DFT results

[r²SCAN] HfZrSn2S8 (space group I-4m2), (100) surface, 8.3 Å film: electron affinity = 5.4 eV
[HISS] orthorhombic GaNi2AgF8(0 1 0) surface (space group Cmmm), d_slab = 10.1 Å: electron affinity = 3.6 eV
[r²SCAN] monoclinic Ni6Pt2Fe (space group C2/m): lattice parameter a = 8.193 Å, b lattice parameter = 3.590 Å, c lattice constant = 7.711 Å, volumetric mass density = 12.39 g cm⁻³, mean NN distance = 2.465 Å, conventional unit cell angle β = 109.4 °
[r²SCAN+SOC] Y2Pt3Cu (space group P63/mmc), Ta substituting for Y, 1 in 12 (remark: doubtful: it includes the strain energy of another functional's geometry): substitution energy = 2.8 eV